Calculated properties

When RuO2 [P42/mnm] is calculated with LDA, the DOS within ~0.4 eV of EF is 0.658 states/eV per atom.
We ran r²SCAN on Bi2VO5 [Cmc21] and found that its DOS within ~0.4 eV of EF is 0.157 states/eV per atom, its spin polarisation in the vicinity of the Fermi level is 98.70 % and its largest atomic spin magnetic moment is 0.795 μ_B.
We ran r2SCAN-L on TiMo2AlC2 [P63/mmc] and found that its DOS within ~0.4 eV of EF is 0.455 states/eV per atom.
When Nb₂NiAl₃ [P6₃/mmc, No. 194] is calculated with HSE, the DOS within ~0.4 eV of EF is 0.319 states/eV per atom, the Hill shear modulus is 121.0 GPa, the Young's modulus (Voigt–Reuss–Hill average) is 293.3 GPa, the elastic modulus C11 is 327.1 GPa, the elastic modulus C12 is 72.43 GPa and the elastic modulus C13 is 99.56 GPa.
We ran GGA-PBEsol on Cd₃Y₆Al₂In [Immm, No. 71] and found that its DOS within ~0.4 eV of EF is 0.681 states/eV per atom, its Hill shear modulus is 35.72 GPa, its Young's modulus (Voigt–Reuss–Hill average) is 90.85 GPa, its Poisson's ratio (Voigt–Reuss–Hill average) is 0.272, its polycrystalline longitudinal elastic wave velocity vl is 4.397 km/s and its isotropic aggregate VS is 2.462 km/s.
We ran SCAN on Ni₃PdGa₈ [Pm-3m, No. 221] (remark: doubtful) and found that its DOS within ~0.4 eV of EF is 0.342 states/eV per atom.
When Ru2PdPtO8 [Immm] is calculated with GGA-PBEsol, the DOS within ~0.4 eV of EF is 0.603 states/eV per atom and the maximum phonon frequency at Γ (simulation cell) is 720.6 1/cm.
We ran rVV10 on Pb₄Hg₂S₃Se₃ [C2/m, No. 12] and found that its DOS within ~0.4 eV of EF is 0.159 states/eV per atom.